DFT-r2SCAN predicts that an O atom (bonded to 2 Ga and 1 Zn; 2.59 Å from the defect) at interstitial H (charge +1; as a hydroxyl; nearest metals Ga at 2.6 Å, Zn at 2.7 Å, In at 2.7 Å, In at 3.0 Å and In at 3.0 Å) in a-InGaZnO4 obtained at a quenching rate of 270 K ps⁻¹ (remark: not checked against measurements; a learned potential made the glass; includes a lasting rearrangement of the glass; without the cell's charged background, about 0.2 eV higher per unit of positive charge; with the core hole its sign may differ) has an O 1s XPS binding energy shift (initial-state approximation) referenced to the mean of all O sites in the defect-free film of 0.03 eV and a defect-induced initial-state shift in the O 1s binding energy of the same atom of -0.23 eV.